Computed values

Formula & System & Theory & Remark & Ionization potential [eV] \\
\hline
SnS & 2D sheet, strained +3% along both in-plane axes & HSE06@PBE & - & 4.94 \\
AsSbS3 & sheet & HSE & doubtful & 6.12 \\
GeS & 2D sheet & PBE+D3 & - & 5.12 \\
GaS & 2D sheet, strained +4.8% along both in-plane axes & r²SCAN & - & 6.28 \\
WS$_2$ & 2D sheet, strained +1% along both in-plane axes & GGA-PBE & - & 5.66 \\
ZrTiS$_2$Se$_2$ & 2D sheet & HSE & doubtful: the step to a band edge, which was taken from another method's bands, may not hold here & 5.87 \\
MnBi2S2Te2 & sheet & GGA-PBEsol & doubtful & 4.45 \\
CrPSe$_4$ & 2D sheet & HSE & - & 5.97 \\
ordered Sn$_{0.5}$Ge$_{0.5}$Se$_2$ & 2D sheet, strained -1.2% along both in-plane axes & SCAN & - & 5.85 \\
Bi$_2$As$_2$SeTe$_5$ & 2D sheet, fixed Bi$_2$Sb$_2$SeTe$_5$ cell & HSE & doubtful & 5.38 \\
ordered Bi$_2$S$_{1.5}$Se$_{1.5}$ & 2D sheet & PBE0@PBE & - & 6.90 \\
WSSe & sheet, -1% biaxial strain in its plane & HSE & doubtful & 6.14 \\